Q: What does HSE06 hybrid DFT give for BrHSeSr (space group No. 36) (in the BaHSeBr lattice)?
A: The calculated band gap is 4.1 eV.

Task: estimate the r2SCAN meta-GGA result for ordered InAs0.25Sb0.75 (space group No. 121).
Answer: lattice constant a 6.447 Å, lattice constant c 12.88 Å, density 5.582 g/cm³ and mean distance to the nearest neighbour 2.732 Å

Task: estimate the HSE06 hybrid DFT result for Ag4Au3In2 (space group No. 12).
Answer: calculated band gap 0.0 eV

Task: estimate the WC result for AgF3K2 (space group No. 164).
Answer: electron effective mass 0.69 m_e

Task: estimate the r2SCAN+SOC result for Ga2Ti3 (space group No. 127).
Answer: density of states within about 0.2 eV of the Fermi level 1.168 states/eV per atom

Q: What does r2SCAN meta-GGA give for CMn2Si2Y2 (space group No. 12) (ferromagnetically ordered) (remark: doubtful: it includes the strain energy of another functional's geometry)?
A: The formation energy is -0.6 eV/atom.

Task: estimate the HSE06 hybrid DFT result for ordered Cd2Mg0.5Hg0.5BeTe4 (space group No. 44) (+3.6% shear, axes [001] and [010]).
Answer: calculated smallest direct gap 1.671 eV, hole mass (harmonic mean over directions) 0.298 m_e, energy relative to the unstrained cell 3.153 meV/atom and shear stress 0.888 GPa

Task: estimate the PET-OMAD-S (machine-learned potential) result for BGa2In3N6 (space group No. 156).
Answer: formation energy -0.1 eV/atom